formula & space group & case & theory & longest distance from Tb to its first shell of neighbours [Å] & strain normal to the (100) plane [%] \\
\hline
TbCo2Ni3 & Cmmm & +1% biaxial strain in the (100) plane & DFT-PBEsol & 3.133 & -0.847 \\